Crystal & Symmetry & Case & Theory & Remark & Result \\
\hline
CrVMg₆O₈ & P4/mmm, #123 & neutral O vacancy (next to 2 Cr and 4 Mg), supercell of 32 atoms & r²SCAN & - & average outward breathing displacement of the defect's nearest neighbours -0.020 Å; largest displacement magnitude among host-lattice atoms 0.120 Å \\
Ca2AuO2Br & R-3m & - & r²SCAN & doubtful & hole effective mass m_h* harmonically averaged over directions 7.324 m₀ \\